Computed values

## Mg3 Ru2 (P4132, cubic), (001) face, 6.9 Å film
PBEsol results
mean distance to the closest neighbouring atom: 2.601 Å
slab thickness d between the centres of the outermost atoms: 6.458 Å
shortest interatomic distance d_min: 2.388 Å

## Mg2PdZn (P4/mmm), (110) surface, 6.8 Å film
PBE results
DOS near EF (about ±0.2 eV): 0.335 states/eV per atom

## Cu2 S4 W1, As_S center in a sheet, 25% As
r2SCAN results
remark: doubtful
WF: 5.74 eV

## Al1 Ga2 In1 N8 Sc4 (Cm, monoclinic)
PBEsol results
ΔH_mix relative to Sc4In3AlN8 (Cm) and Sc4Ga3AlN8 (Cm): 5.299 meV atom⁻¹

## ordered Mg0.5Zn0.5Se (P3m1, trigonal), (11-20) face, 6.2 Å film
PBE+D3(BJ) results
remark: doubtful: it includes the strain energy of another functional's geometry
surface energy γ: 0.61 J m-2

## NiAs-type NiBi, Sb_Bi center, 25% Sb
PBEsol results
DOS near EF (about ±0.4 eV): 0.615 states/eV per atom

## FeAl (Pm-3m), (110) surface, 10.2 Å film
PBE results
surface energy γ: 1.89 J m-2

## RuMo2IrSi8 (Cmmm)
PBEsol results
DOS near EF (about ±0.4 eV): 0.410 states/eV per atom